Computed values

PBE+D3 predicts that silicon(IV) fluoride (I4̄3m, cubic) has a solid's zero-point energy above the free molecule's of 1.9 kJ/mol and an entropy of sublimation at 150 K and 1 bar of 148 J/(K mol).